Simulation summary

| compound | symmetry | case | theory | remark | result |
|---|---|---|---|---|---|
| the reaction Ru(PhEt)(chd)* + O* → Ru(chd)* + cyclo[C(CH2CH3)CH(O)CHCHCHCH]* on Ru(10-11) | - | PhEt: ethylbenzene, chd: 1,3-cyclohexadiene | RPBE//rev-vdW-DF2 | an adsorbed state has a lower form, perhaps behind a barrier; a lower path, on which other bonds change too, may exist; only an estimate, as no saddle converged | energy barrier measured from the isolated adsorbed reactants 1.49 eV |
| cubic Ir | Fm3̄m, cubic | suspended 1.52 nm diameter [111]-oriented nanowire, 85-atom repeat unit, axial transport at 300 K | r2SCAN meta-GGA | not checked against measurements | G_ball 11.1 G₀; ballistic conductance per unit cross-sectional area 0.472 ×10¹⁵ S/m²; specific ballistic conductance (G/A) divided by its bulk value 0.250; electrical conductivity normalized to the bulk value for the same constant relaxation time 0.0507 |
| MgO(111) after surface hydroxylation, with 13.1 OH/nm² in bridging positions | - | surface O atom (bonded to H and 3 Mg, and to C of the adsorbate; donating an H bond to O; 0.3 Å above the adsorbate-free surface's top heavy atom) beside intact adsorbed CF2, 1.09 nm⁻² coverage | r2SCAN+rVV10 | at best metastable, as a reacted form is lower | O-H bond distance 0.99 Å; minimum O–Mg bond length 2.21 Å; largest bond length d(O–Mg) 2.41 Å; O–C(ads) bond length 1.49 Å; H···A contact length of the donated hydrogen bond (A = O) 1.93 Å |
| N-decorated V_O near the interface between amorphous Al₂O₃ and the (2̄01) face of β-Ga₂O₃ | - | 1.1 angstroms inside the Al₂O₃ (amorphous) from interface 1 | HSE06 hybrid DFT | one site in one model | total spin magnetisation in charge state +3 0.00 Bohr magnetons; shortest bond length of the N atom, to O, charge state +3 1.226 Å; Q(N) from IAO analysis, charge state +3 -0.08 e |
| TaN | P-62m | Ir migration by the vacancy mechanism, on Ta's site, paired with a vacancy of Ta | RPBE on r2SCAN geometries | the same calculation in r2SCAN missed its lab check; may not be converged with the cell's size | activation energy of diffusion at a fixed vacancy concentration 3.13 eV |
| GaSb (space group F-43m) doped with S to 1.1×10²¹ cm⁻³ (6.25% substitution of Sb) | - | ordered neutral dopants, r2SCAN+rVV10 lattice parameters of the pristine host, spin-orbit coupling neglected | LAK on r2SCAN geometries | the same calculation in HSE06 missed its lab check | shift of the absorption onset to higher energy on filling the rigid bands of the undoped host with as many electrons 0.619 eV; optical effective mass of the undoped host in the rigid-band approximation at the same electron concentration 0.212 m₀; rigid-band unscreened plasma energy of the pristine host at equal electron density 2.68 eV |
| bilayer of GaSe-type GaInS2 (S-In-Ga-S from the bottom) on SnSe2 in AbC AccA stacking | - | stacking listed bottom to top, anions in uppercase, layers strained to a common in-plane lattice constant | rev-vdW-DF2 | not checked against measurements; sensitive to the choice of valence shells | distance from the top atomic plane of the lower layer to the bottom atomic plane of the upper layer 3.055 Å |
| near-interfacial C_i defect in an a-Al₂O₃/a-InGaZn₄O₇ stack | - | 2.0 Å into the amorphous Al2O3 from interface 2, bonded to 1 Al + 2 O at charge +2, bonded to 2 Al + 1 O at charge 0, Fermi level at the VBM of amorphous InGaZn4O7, against graphite | HISS | one site in one model; includes a wider rearrangement of the stack; not converged with the cell's size; not checked against measurements | E_form(q = +2) -2.48 eV |
| O vacancy with added NH near the interface of amorphous Al2O3 on ZnO(11-20) | - | 0.5 angstroms inside the Al₂O₃ (amorphous) from interface 1 | TASK | one site in one model; a metastable level in HSE06; the glass itself may hold the carrier; the passivant doesn't stay bonded at the defect; its depth differs with its charge; the same calculation in HSE06 missed its lab check | energy of the +2/+1 transition level relative to the valence-band edge of ZnO 0.52 eV |
| cubic W | Pm3̄n, cubic | interstitial phosphorus (Pᵢ) diffusion | PBEsol + harmonic transition-state theory on rescaled r2SCAN geometries and vibrations | not checked against measurements; most of the impurity would be trapped at vacancies, so a measured diffusivity would be lower | log10 diffusivity (m²/s, T = 100 °C) -12.7; log10 diffusivity (m²/s, T = 400 °C) -9.7; log10 diffusivity (m²/s, T = 800 °C) -8.4; apparent activation energy of the diffusion coefficient at 400 °C 0.49 eV; log10 D0 (D0 in m²/s, T = 400 °C) -6.1 |
| H-passivated Si(111) surface with one H per top-layer Si | - | ordered monolayer of the alkene C13H24 (Si-H* + R-CH=CH2 → Si-CH2CH2R*, R = undec-10-enyl), coverage 5.21 molecules nm⁻², 2 per surface cell | r2SCAN+rVV10 on rev-vdW-DF2 geometries | this kind of calculation missed its lab check; such changes were mostly too negative | coating-induced work function change Δφ from the vacuum level shift under flat-band conditions -0.55 eV |
| As dangling bond (back-bonded to two Ga and one In) with added Cl near the Al₂O₃/In₀.₅Ga₀.₅As(110) interface | - | In₀.₅Ga₀.₅As side of interface 2, the lower (110) face of In₀.₅Ga₀.₅As against Al₂O₃, 1.0 Å in | TASK | one site in one model; one charge is only metastable; a lower structure may be missing; the passivant also bonds to other atoms; the passivant doesn't stay bonded at the defect; the defect moves or rebonds away from this site; a nearby site is lower; a lower state of another sort isn't counted; the same calculation in HSE06 missed its lab check | energy of the 0/-1 transition level relative to the valence-band edge of In₀.₅Ga₀.₅As 0.86 eV |
| Ti(N(CH3)2)2Cl2 adsorbed on Si-terminated C54-TiSi2(111) precovered with 13.9 H per nm² | - | 1.36 nm² cell | rev-vdW-DF2 | the surface itself rearranges; may include a further rebuilding of the surface | net QTAIM charge on the adsorbate -0.01 e; adsorption-induced work function change 0.23 eV; highest-frequency harmonic mode of the adsorbate 3015 cm-1 |
| β-Si₃N₄(0001) with surface densities of 6.0 nm⁻² for NH₂ and 6.0 nm⁻² for NH | - | band of the antisymmetric C-H stretch of CH2 bonded to C and N (mixed with the C-H stretch of CH3 bonded to N; 2 modes per cell) at the reacting site after the step N-Hf(NH2)(NEtMe)2* + NH3 → N-Hf(NH2)2(NEtMe)* + HNEtMe (earlier: Hf(NEtMe)4 binds at N-H and loses NEtMe as HNEtMe, then NH3 replaces the grafted group's NEtMe with NH2, releasing HNEtMe), cell area 1.5 nm² | rev-vdW-DF2 | the product may have lower forms | mean bond length ⟨r⟩ of the stretching bonds 1.116 Å |
| wurtzite AlN | - | titanium–oxygen defect pair (TiAl–ON), charge +1, spin 1/2, about Cs symmetry, nucleus: Ti with 3 N at 1.94 to 2.07 Å and 1 O at 2.10 Å, part of the defect and with the most spin | PBEsol on HSE06 geometries | transition-metal guests' couplings missed their lab check; the orbital term is left out, and may be large | dipolar hyperfine constant T for ⁴⁷Ti (A∥ = a_iso + 2T) 14.1 MHz |
| cubic VC | Fm3̄m, cubic | tensile loading in the [100] direction, uniaxial stress state | RPBE | the same calculation in r2SCAN missed its lab check; in r2SCAN an instability sets in before the peak | ideal strength in tension (first peak of the true stress vs. strain curve) 35.2 GPa |